DFT results

[LAK on r²SCAN geometries] a-InGaZnO₄ at a low density of 5.24 g/cm³, O atom (bonded to 1 In and 3 Zn; 3.28 Å from the defect) at interstitial H (charge -1; as a hydroxyl; nearest metals Zn at 2.7 Å, In at 2.8 Å, Ga at 2.8 Å, In at 3.0 Å and Zn at 3.1 Å) (remark: such values missed their lab check; a learned potential made the glass; metals trap two of the electrons, and in HSE06 such forms are almost never as stable as charge +1; includes a lasting rearrangement of the glass): ¹⁷O quadrupolar coupling constant C_Q = 1.93 MHz
[r²SCAN+rVV10] amorphous SiO₂ surface with an OH density of 4.1 nm⁻², reaction O-H* + (O)2SiCl2* → (O)3SiCl* + HCl (later ligand exchange; following O-H* + SiCl4 → O-SiCl3* + HCl and then O-H* + O-SiCl3* → (O)2SiCl2* + HCl; the grafted Si is bonded to two O of the surface), in-plane supercell area 1.45 nm² (remark: may be largely strain; one patch of a glass that a learned potential made): bond distance of the new Si-O bond in the product state = 1.64 Å
[transition-state theory on r²SCAN+rVV10] monoclinic HfO₂(1̄11) with hydroxyl coverages of 2.3 OH/nm² (terminal) and 2.3 OH/nm² (bridging), reaction O-SiMe2(NMe2)* + H2O → O-SiMe2(OH)* + HNMe2 (co-reactant's ligand exchange; following O-H* + SiMe2(NMe2)2 → O-SiMe2(NMe2)* + HNMe2; the grafted Si is bonded to one O of the surface), in-plane supercell area 1.31 nm² (remark: this method missed its lab check on barriers; a higher saddle may lie on the way; the barrier may be largely the molecule's release from another site): log10 of the reaction rate per free site in s⁻¹ from the gas at 1 Torr and 300 °C = -8.6, log10 of the reaction rate per free site in s⁻¹ from the gas at 1 Torr and 400 °C = -7.2, log10 of the rate coefficient in s⁻¹ for crossing the barrier out of the adsorbed state at 100 °C = -19.3, log10 of the rate coefficient in s⁻¹ for crossing the barrier out of the adsorbed state at 200 °C = -12.6, log10 of the rate coefficient in s⁻¹ for crossing the barrier out of the adsorbed state at 300 °C = -8.3, log10 of the rate coefficient in s⁻¹ for crossing the barrier out of the adsorbed state at 400 °C = -5.2
[r2SCAN] ruthenium [Fm3̄m], under [100] uniaxial tensile stress (remark: not checked against measurements; approximate; only a few wavevectors were tested): ideal strength (true stress, limited by phonon instability) = 22.6 GPa, nominal tensile strain at the onset of instability = 6.9 %
[PBEsol on HSE06 geometries] silicon, interstitial Ti atom (Tiᵢ), charge +2, spin 1, about C3v symmetry, nucleus: Ti with 10 Si at 2.48 to 2.81 Å, part of the defect and with the most spin (remark: not checked against measurements; rough, as it's sensitive to the k-mesh): ⁴⁷Ti QCC = 6.02 MHz